Computed values

Q: What does r2SCAN+rVV10 give for the band of the antisymmetric C-H stretch of CH3 bonded to N (the higher in wavenumber of 2 such; one mode per cell) at the reacting site after the step SiMe3(NMe2) → SiMe3* + NMe2* on bare α-quartz SiO₂(0001) with a siloxane-bridged termination (1.4 nm² cell) (remark: the product may have lower forms)?
A: The average interatomic distance in the bonds that stretch is 1.088 Å and the Cartesian force constant of the bonded pair projected onto the bond axis is 30.7 eV/Å².